We ran r2SCAN meta-GGA on RhTiHf2 (space group P4/mmm) (in the Hf2MnRh lattice) and found that its mean density of states in a window of roughly ±0.2 eV centred on EF is 1.084 states/eV per atom and its mean Fermi speed is 3.187 10⁵ m/s.

We ran rMS-RPBEl on TiHf2Si6 (space group C222) and found that its mean density of states in a window of roughly ±0.2 eV centred on EF is 0.381 states/eV per atom.

We ran HSE06 hybrid DFT on VTaMo2C2 (space group Cm) (in the Ti2TaVC2 lattice) and found that its mean density of states in a window of roughly ±0.2 eV centred on EF is 0.414 states/eV per atom.

We ran rSCAN on ordered ScTe0.5Se0.5 (space group P-6m2) (uniaxial [0001] strain of +4.5%, laterally clamped) and found that its mean density of states in a window of roughly ±0.2 eV centred on EF is 0.760 states/eV per atom, its mean Fermi speed is 2.886 10⁵ m/s, its E_strained − E_unstrained is 18.09 meV/atom and its uniaxial stress (tension positive) is 5.500 GPa.